Calculated properties

| compound | theory | remark | result |
|---|---|---|---|
| pseudomorphically strained Mo thin film on an adsorbate-free W-terminated WC(0001) substrate | r2SCAN+rVV10 | this method missed its lab check on wetting | energy per atom to add monolayer 1 from the unstrained bulk metal (negative if it wets) 0.42 eV; energy per atom to add monolayer 2 from the unstrained bulk metal 0.10 eV; energy per atom to add monolayer 3 from the unstrained bulk metal 0.31 eV; change in surface energy from the first monolayer, against the bulk metal 0.92 J/m²; binding energy per atom of the first monolayer against free atoms (positive if bound) 5.57 eV |
| pseudomorphic palladium on rhodium (111) | DFT (PBEsol) | the same calculation in r2SCAN+rVV10 missed its lab check on wetting | energy per atom to add monolayer 1 from the unstrained bulk metal (negative if it wets) -0.27 eV; energy per atom to add monolayer 2 from the unstrained bulk metal 0.00 eV; energy per atom to add monolayer 3 from the unstrained bulk metal 0.04 eV; change in surface energy from the first monolayer, against the bulk metal -0.69 J/m²; binding energy per atom of the first monolayer against free atoms (positive if bound) 4.71 eV; energy per atom to bury the first monolayer under the substrate's top layer 0.48 eV |
| pseudomorphic gold on silver (111) | DFT (PBEsol) | the same calculation in r2SCAN+rVV10 missed its lab check on wetting | energy per atom to add monolayer 1 from the unstrained bulk metal (negative if it wets) -0.15 eV; energy per atom to add monolayer 2 from the unstrained bulk metal 0.04 eV; energy per atom to add monolayer 3 from the unstrained bulk metal 0.03 eV; change in surface energy from the first monolayer, against the bulk metal -0.34 J/m²; binding energy per atom of the first monolayer against free atoms (positive if bound) 3.88 eV; energy per atom to bury the first monolayer under the substrate's top layer 0.05 eV |
| pseudomorphic Zr on a MoS<sub>2</sub> monolayer | r2SCAN+rVV10 | this method missed its lab check on wetting | energy per atom to add monolayer 1 from the unstrained bulk metal (negative if it wets) 0.70 eV; energy per atom to add monolayer 2 from the unstrained bulk metal -0.13 eV; energy per atom to add monolayer 3 from the unstrained bulk metal 0.08 eV; change in surface energy from the first monolayer, against the bulk metal 1.29 J/m²; binding energy per atom of the first monolayer against free atoms (positive if bound) 5.25 eV |